We ran r2SCAN+U on monoclinic Ni(VO)<sub>2</sub>(PO<sub>4</sub>)<sub>2</sub> (P2<sub>1</sub>/c) and found that its electric field gradient V<sub>zz</sub> at Ni is -1.35 ×10²¹ V/m², its asymmetry parameter η of the Ni EFG tensor is 0.23, its Ni quadrupolar coupling magnitude is 5.29 MHz, its max. NQR freq. (Ni) is 2.67 MHz, its electric field gradient V<sub>zz</sub> at V is 7.20 ×10²¹ V/m² and its asymmetry parameter η of the V EFG tensor is 0.23. We ran DFT (r2SCAN) on monoclinic Y<sub>4</sub>GeAs<sub>2</sub>S (P2/m) and found that its electric field gradient V<sub>zz</sub> at Ge is 1.72 ×10²¹ V/m², its asymmetry parameter η of the Ge EFG tensor is 0.95, its Ge quadrupolar coupling magnitude is 8.16 MHz, its max. NQR freq. (Ge) is 1.25 MHz, its electric field gradient V<sub>zz</sub> at S is -1.20 ×10²¹ V/m² and its asymmetry parameter η of the S EFG tensor is 0.64. When monoclinic Ag<sub>2</sub>Ga<sub>2</sub>TeSe<sub>3</sub> (C2) is calculated with r2SCAN+rVV10, the electric field gradient V<sub>zz</sub> at Ag is 4.25 ×10²¹ V/m², the asymmetry parameter η of the Ag EFG tensor is 0.26, the electric field gradient V<sub>zz</sub> at Ga is -0.21 ×10²¹ V/m², the asymmetry parameter η of the Ga EFG tensor is 0.71, the Ga quadrupolar coupling magnitude is 0.870 MHz and the max. NQR freq. (Ga) is 0.470 MHz. We ran r2SCAN+rVV10 on orthorhombic Rb<sub>4</sub>OBrCl (Cmcm) and found that its electric field gradient V<sub>zz</sub> at O is 1.37 ×10²¹ V/m², its asymmetry parameter η of the O EFG tensor is 0.01, its O quadrupolar coupling magnitude is 0.848 MHz, its max. NQR freq. (O) is 0.254 MHz, its electric field gradient V<sub>zz</sub> at Br is -3.00 ×10²¹ V/m² and its asymmetry parameter η of the Br EFG tensor is 0.16. We ran DFT (r2SCAN) on tetragonal Cs<sub>5</sub>Au<sub>4</sub>At (I4/m) and found that its electric field gradient V<sub>zz</sub> at At is -5.16 ×10²¹ V/m² and its asymmetry parameter η of the At EFG tensor is 0.00. We ran DFT (r2SCAN) on orthorhombic Ni<sub>8</sub>Sn<sub>2</sub>Ge (Immm) and found that its electric field gradient V<sub>zz</sub> at Sn is -4.02 ×10²¹ V/m², its asymmetry parameter η of the Sn EFG tensor is 0.30, its electric field gradient V<sub>zz</sub> at Ge is 7.23 ×10²¹ V/m², its asymmetry parameter η of the Ge EFG tensor is 0.15, its Ge quadrupolar coupling magnitude is 34.3 MHz and its max. NQR freq. (Ge) is 5.70 MHz. We ran DFT (r2SCAN) on tetragonal Ba<sub>2</sub>Zn<sub>4</sub>Sn<sub>3</sub>Ge (P-4m2) and found that its electric field gradient V<sub>zz</sub> at Ba is 3.17 ×10²¹ V/m², its asymmetry parameter η of the Ba EFG tensor is 0.14, its Ba quadrupolar coupling magnitude is 18.1 MHz, its max. NQR freq. (Ba) is 9.07 MHz, its electric field gradient V<sub>zz</sub> at Ge is -14.2 ×10²¹ V/m² and its asymmetry parameter η of the Ge EFG tensor is 0.00. When tetragonal U<sub>2</sub>Pd<sub>2</sub>Sn (P4/mbm) is calculated with DFT (r2SCAN), the electric field gradient V<sub>zz</sub> at Pd is 10.8 ×10²¹ V/m², the asymmetry parameter η of the Pd EFG tensor is 0.36, the Pd quadrupolar coupling magnitude is 172 MHz, the max. NQR freq. (Pd) is 50.3 MHz, the electric field gradient V<sub>zz</sub> at Sn is 5.63 ×10²¹ V/m² and the asymmetry parameter η of the Sn EFG tensor is 0.00.